DFT results

CsLiI2 (P4/nmm)
functional: PET-MAD-S 1.6 (machine-learned potential)
elastic constant C44: 3.36 GPa
Poisson's ratio (Hill average): 0.291